Simulation summary

formula	space group	case	method	DOS near E_F (about ±0.4 eV) [states/eV per atom]
Zr2CS MAX phase	P63/mmc	Cl substituting for C, 1 in 8	PBEsol	0.352